Simulation summary

r2SCAN+U+rVV10 predicts that TiCO3 (P1) has a density ρ of 3.21 g/cc, an energy relative to competing phases of 40 meV per atom and a DOS at the Fermi level of 0.03 per eV per atom.
r2SCAN+rVV10 gives Na2SrSnSe4 (I-42m) a density ρ of 4.16 g/cc, an energy relative to competing phases of 48 meV per atom and an E_coh of 3.57 eV per atom.
r²SCAN predicts that intermetallic RuRhAl2 (#123) has a density ρ of 8.11 g/cc, an E_coh of 5.71 eV per atom and a DOS at the Fermi level of 0.361 per eV per atom.
r²SCAN gives the scandium ruthenium nitride ScRuN (#51) (NM calculation) a density ρ of 6.97 g/cc, an E_coh of 6.32 eV per atom and a DOS at the Fermi level of 0.349 per eV per atom.
r²SCAN gives Cs2CaTe2 (Ibam) a density ρ of 3.68 g/cc, an energy relative to competing phases of 33 meV per atom and an E_coh of 3.09 eV per atom.
r2SCAN+rVV10 predicts that the bismuth gallium oxide BiGa3O6 (#57) has a density ρ of 7.90 g/cc, an energy relative to competing phases of 23 meV per atom and an E_coh of 4.81 eV per atom.
r²SCAN gives the lithium calcium phosphide LiCaP (#62) a density ρ of 2.27 g/cc, an energy relative to competing phases of -81 meV per atom and an E_coh of 3.56 eV per atom.
r²SCAN gives the rhodium indium antimonide Rh2InSb (#31) a density ρ of 9.80 g/cc, an energy relative to competing phases of 80 meV per atom, an E_coh of 4.40 eV per atom and a DOS at the Fermi level of 0.47 per eV per atom.
r2SCAN+rVV10 gives the lanthanum platinum silicide LaPtSi (#109) a density ρ of 9.11 g/cc, an energy relative to competing phases of -57 meV per atom, an E_coh of 6.29 eV per atom and a DOS at the Fermi level of 0.62 per eV per atom.
r2SCAN+rVV10 predicts that RhPtInSb (Pmn21) has a density ρ of 11.69 g/cc, an energy relative to competing phases of 57 meV per atom, an E_coh of 4.86 eV per atom and a DOS at the Fermi level of 0.24 per eV per atom.
r2SCAN+rVV10 predicts that the chromium iridium selenide Cr2IrSe5 (#2) has a density ρ of 7.28 g/cc, an energy relative to competing phases of 76 meV per atom, an E_coh of 4.18 eV per atom and a DOS at the Fermi level of 0.33 per eV per atom.
r²SCAN predicts that the gold molybdenum oxide Au4MoO4 (#13) has a density ρ of 11.90 g/cc, an energy relative to competing phases of 44 meV per atom, an E_coh of 4.31 eV per atom and a DOS at the Fermi level of 0.23 per eV per atom.
GGA-PBEsol predicts that intermetallic Zr3Co (#63) has a density ρ of 7.26 g/cc, an energy relative to competing phases of -7 meV per atom and a DOS at the Fermi level of 1.18 per eV per atom. In experiments on it, the density is 7.07 g/cm³ (PuBr3 (BRe3) type).
r²SCAN gives MnCu2 (P-3m1) a density ρ of 8.10 g/cc, an energy relative to competing phases of 102 meV per atom, an E_coh of 3.63 eV per atom and a DOS at the Fermi level of 0.41 per eV per atom.
r2SCAN+rVV10 predicts that YAl3Se6 (C2/c) has a density ρ of 4.25 g/cc, an energy relative to competing phases of 29 meV per atom and an E_coh of 4.45 eV per atom.
r²SCAN gives NiIn2GaO6 (P-6m2) a density ρ of 6.68 g/cc and an E_coh of 4.60 eV per atom.
r²SCAN gives the zinc tantalum nitride ZnTaN2 (#51) (NM calculation) a density ρ of 8.45 g/cc, an E_coh of 5.43 eV per atom and a DOS at the Fermi level of 0.065 per eV per atom.
r2SCAN+rVV10 gives Ti3CTe (#140) a density ρ of 6.16 g/cc, an energy relative to competing phases of 206 meV per atom, an E_coh of 5.61 eV per atom and a DOS at the Fermi level of 0.71 per eV per atom.
r2SCAN+rVV10 predicts that the thallium zinc tin telluride Tl2ZnSnTe4 (#121) has a density ρ of 7.22 g/cc, an energy relative to competing phases of -2 meV per atom and an E_coh of 2.83 eV per atom.
r2SCAN+rVV10 predicts that CrAlCoBSe6 (#146) has a density ρ of 5.57 g/cc, an energy relative to competing phases of 74 meV per atom, an E_coh of 4.05 eV per atom and a DOS at the Fermi level of 0.25 per eV per atom.
r2SCAN+rVV10 gives Sn3Zn11Ge4Sb2Te10 (#156) a density ρ of 5.65 g/cc, an energy relative to competing phases of 27 meV per atom, an E_coh of 2.85 eV per atom and a DOS at the Fermi level of 0.08 per eV per atom.
r2SCAN+rVV10 predicts that ZnGaCN3 (#186) has a density ρ of 5.25 g/cc, an energy relative to competing phases of 224 meV per atom and an E_coh of 4.59 eV per atom.
r2SCAN+rVV10 gives the copper antimonide Cu3Sb2 (#143) (NM calculation) a density ρ of 7.63 g/cc, an E_coh of 3.52 eV per atom and a DOS at the Fermi level of 0.309 per eV per atom.
r²SCAN predicts that the gallium silicide Ga4Si (#12) has a density ρ of 5.17 g/cc, an energy relative to competing phases of 66 meV per atom, an E_coh of 3.14 eV per atom and a DOS at the Fermi level of 0.13 per eV per atom.
r2SCAN+rVV10 predicts that PbAuInO5 (P-4c2) has a density ρ of 10.28 g/cc, an energy relative to competing phases of 61 meV per atom, an E_coh of 3.98 eV per atom and a DOS at the Fermi level of 0.07 per eV per atom.
r²SCAN gives the cobalt gallium boride Co2GaB (#15) a density ρ of 8.35 g/cc, an energy relative to competing phases of 59 meV per atom, an E_coh of 4.80 eV per atom and a DOS at the Fermi level of 0.38 per eV per atom.
r²SCAN gives intermetallic Ti2NbV (#225) a density ρ of 5.88 g/cc, an energy relative to competing phases of 85 meV per atom, an E_coh of 5.06 eV per atom and a DOS at the Fermi level of 1.41 per eV per atom.
r2SCAN+rVV10 predicts that Bi2TeSe5 (#6) has a density ρ of 7.40 g/cc, an energy relative to competing phases of 118 meV per atom, an E_coh of 2.80 eV per atom and a DOS at the Fermi level of 0.26 per eV per atom.
r²SCAN gives the strontium ruthenium antimonide Sr3RuSb3 (#193) a density ρ of 5.20 g/cc, an energy relative to competing phases of 343 meV per atom, an E_coh of 3.42 eV per atom and a DOS at the Fermi level of 0.16 per eV per atom.
r2SCAN+rVV10 gives the tin molybdenum oxide SnMo2O7 (#65) a density ρ of 5.28 g/cc, an energy relative to competing phases of 215 meV per atom, an E_coh of 5.40 eV per atom and a DOS at the Fermi level of 0.28 per eV per atom.
r2SCAN+rVV10 gives the zinc tin oxide Zn3SnO5 (#31) a density ρ of 6.26 g/cc, an energy relative to competing phases of 13 meV per atom and an E_coh of 4.28 eV per atom.
r²SCAN predicts that Fe6Co4ZnGeO16 (#8) has a density ρ of 5.44 g/cc, an energy relative to competing phases of 42 meV per atom, an E_coh of 5.01 eV per atom and a DOS at the Fermi level of 0.15 per eV per atom.